We ran r²SCAN with semicore states on an O atom (bonded to 1 Ga and 3 Zn at 1.90 to 2.12 Å) in amorphous In-Ga-Zn oxide (In:Ga:Zn = 1:3:6) (defect-free, quenched sample 7) (remark: such values missed their lab check; a learned potential made the glass) and found that its ¹⁷O quadrupolar coupling constant C_Q is 1.28 MHz.

When interstitial O in Ta4N5 (I4/m) (most stable site, O next to 3 Ta and 4 N) is calculated with r²SCAN (remark: rough, from a coarse k-mesh), the relaxation volume is 8.3 Å³.

We ran HSE on an N vacancy with added H and F near the interface of Al2O3 on GaN(0001) (1.5 Å into the GaN from interface 1, the Ga face, (0001), of GaN against Al2O3) (remark: one site in one model; its depth differs with its charge; this method missed its lab check) and found that its isotropic Ga-69 hyperfine coupling constant of the atom with the largest spin density, charge state +2 is 740.8 MHz.

When an ordered monolayer of the phosphonic acid C7H9O3P (R-PO(OH)2 → RPO3H* + ½ H2, R = benzyl) on clean Ag(111) single-crystal surface (3.47 molecules per nm², 1 per cell) is calculated with rev-vdW-DF2 (remark: this kind of calculation missed its lab check; such changes were mostly too negative), the work function change upon coating is -0.56 eV.

When the band of the bend of GeH bonded to Ge and two Si (the lower in wavenumber of 2 such; one mode per cell) at the reacting site after the step O-H* + MoO2Cl2 → O-MoO2Cl* + HCl on Si<sub>0.5</sub>Ge<sub>0.5</sub>(100) decorated with OH on each dimer's Si atom and H on its Ge atom, zigzag along the row (1.2 nm² cell) is calculated with GGA-PBEsol (remark: not checked against measurements; one random arrangement of the alloy; the product may have lower forms), the out-of-plane IR intensity per cell is 0.0 km/mol.

When the reaction MoBr* + H* → Mo* + HBr* on Mo/Si-terminated tetragonal MoSi2(110) is calculated with harmonic transition-state theory on optB88-vdW//rev-vdW-DF2 (remark: the same calculation in rev-vdW-DF2 missed its lab check on barriers; a lower path, on which other bonds change too, may exist), the log10 of the forward rate coefficient in s⁻¹ per surface site at 200 °C, for unit coverages of the reactants is -9.5, the log10 of the forward rate coefficient in s⁻¹ per surface site at 300 °C, for unit coverages of the reactants is -5.6, the log10 of the forward rate coefficient in s⁻¹ per surface site at 400 °C, for unit coverages of the reactants is -2.9 and the log10 of the reverse rate constant in s⁻¹ at 300 °C, per site at unit coverages is 11.3.

When non-crystalline In-Ga oxide of metal composition In:Ga = 2:1 (defect-free, quenched sample 6) is calculated with LAK ΔSCF on r²SCAN geometries (remark: such values missed their lab check; a learned potential made the glass), the change in mean BE(O 1s) − mean BE(In 3d) vs. crystalline In<sub>2</sub>O<sub>3</sub> is -0.04 eV and the shift in the mean binding-energy separation (O 1s minus Ga 2p) with respect to crystalline β-Ga<sub>2</sub>O<sub>3</sub> is -0.40 eV.

When gaseous GaMe2(OtBu) (name: (tert-butoxo)dimethylgallium) is calculated with G0W0@ωB97X-D3(BJ)//ωB97X-D3(BJ) (remark: not checked against measurements), the binding energy of the occupied level numbered 8 from the HOMO, degenerate sets counted once is 13.9 eV, the binding energy of the occupied level numbered 9 from the HOMO, degenerate sets counted once is 14.2 eV, the binding energy of the occupied level numbered 10 from the HOMO, degenerate sets counted once is 15.3 eV, the binding energy of the occupied level numbered 11 from the HOMO, degenerate sets counted once is 15.8 eV, the binding energy of the occupied level numbered 12 from the HOMO, degenerate sets counted once is 18.1 eV and the binding energy of the occupied level numbered 13 from the HOMO, degenerate sets counted once is 21.8 eV.

We ran HSE06-D3(BJ)//r²SCAN+rVV10 on the reaction Al(CH3)2* → AlCH3* + CH3* (decomposition of an adsorbed fragment; the group's CH3 moves to a surface Ge atom that is three or more bonds from its site, and its Al atom bonds to a surface Ge atom that is bonded to its site) at neighbouring atoms of two dimers in one row (Ge-Al(CH3)2 and Ge-CH3) on otherwise unpassivated Ge(001)-(2×1) (2.56 nm² cell) (remark: r2SCAN+rVV10 missed its lab check on barriers; a higher saddle may lie on the way; may be too high, as neighbouring dimers tilt alike at a saddle; the surface rearranged as it relaxed) and found that its reaction barrier starting from an intermediate, E<sub>act</sub> is 0.74 eV and its backward barrier from an intermediate is 0.83 eV.

When an In atom (bonded to 6 O at 2.14 to 2.34 Å) in amorphous oxide with a metal composition of In:Ga:Zn = 3:2:1 (defect-free, quenched sample 6) is calculated with r²SCAN with semicore states (remark: such values missed their lab check, which had only other elements; a learned potential made the glass), the ¹¹⁵In quadrupole coupling C_Q (eQV_zz/h) is 155 MHz.

When a defect pair of a native nitrogen interstitial and a native nitrogen interstitial in wurtzite AlN (charge +1, spin 1/2, about C1 symmetry, nucleus: Al with 5 N at 1.78 to 2.28 Å, 2.28 Å from the atom with the most spin) is calculated with DD-PBE0 on HSE06 geometries, the ²⁷Al C<sub>Q</sub> is -18.2 MHz and the net spin within the atom's Voronoi cell is 0.008 electrons.

When an O atom (neighbours Ga at 1.86 Å (which has 4 O), Ga at 1.89 Å (4 O), Ga at 1.95 Å (3 O); 3.18 Å from the defect) at an O vacancy (charge 0; the missing O was bonded to 2 Ga and 1 Zn; nearest metals Zn at 1.6 Å, Ga at 1.7 Å, Ga at 2.4 Å, Ga at 3.1 Å and Ga at 3.2 Å) in non-crystalline Ga-Zn oxide of metal composition Ga:Zn = 2:1 is calculated with HSE06 ΔSCF on r²SCAN geometries (remark: not checked against measurements; a learned potential made the glass), the O 1s core-level shift (CLS) from the mean O binding energy in the pristine film is 0.07 eV.

When an O atom (bonded to 3 Ga; 3.68 Å from the defect) at interstitial H (charge -1; as a hydroxyl; nearest metals Ga at 2.5 Å, Ga at 2.6 Å, Ga at 2.9 Å, Ga at 3.2 Å and Ga at 3.2 Å) in amorphous Ga<sub>2</sub>O<sub>3</sub> (a-Ga<sub>2</sub>O<sub>3</sub>) is calculated with LAK on r²SCAN geometries (remark: such values missed their lab check; a learned potential made the glass; it may ionize in a larger cell; metals trap two of the electrons), the ¹⁷O quadrupolar coupling constant C_Q is 6.10 MHz.

We ran HSE06 on r²SCAN geometries on an H atom (neighbours Ga at 1.56 Å (which has 3 O), Zn at 1.78 Å (4 O); nearest O at 2.37 and 2.53 Å) at interstitial H (charge -1; as H on metal; nearest metals Ga at 1.6 Å, Zn at 1.8 Å, Ga at 3.1 Å, In at 3.2 Å and Ga at 3.3 Å) in amorphous oxide with a metal composition of In:Ga:Zn = 1:3:2 (remark: such values missed their lab check, which had only other elements; a learned potential made the glass; usually not the lowest form at this charge) and found that its nuclear quadrupole coupling constant C_Q of ²H is 0.104 MHz and its EFG tensor asymmetry is 0.13.

We ran r²SCAN+rVV10 on a gain peak (mostly the rock of CH3 bonded to N) in the infrared difference spectrum (after less before, reacting groups only, field normal to the surface, 20 cm-1 line width) of the step SiMe3(NMe2) → SiMe3* + NMe2* on uncovered (100) face of copper (1.0 nm² cell) (remark: such values missed their lab check in r2SCAN+rVV10; the product may have lower forms) and found that its harmonic wavenumber is 1208 cm^-1.

When a bilayer of H-WSeTe (Se-W-Te from the bottom) in AbA BaB stacking (sites lettered from the bottom, anions in capitals) is calculated with rev-vdW-DF2 with spin-orbit coupling (remark: not checked against measurements), the valence band maximum at the K point with respect to the top-surface vacuum level is -4.027 eV, the projected weight of the highest-energy valence band state on layer 1 from the bottom is 98 %, the projected weight of the highest-energy valence band state on layer 2 from the bottom is 2 %, the conduction-band minimum (CBM) located 0.58 of the way from Γ to K, measured from the upper-surface vacuum level is -3.504 eV, the layer-resolved CBM weight (layer 1, numbered bottom to top) is 9 % and the layer-resolved CBM weight (layer 2, numbered bottom to top) is 91 %.